DFT results

crystal; symmetry; method; theoretical energy band gap [eV]
orthorhombic Lu2SSe2; Immm, orthorhombic; HSE; 1.8
orthorhombic V5AlC2; Immm, orthorhombic; HSEsol; 0.0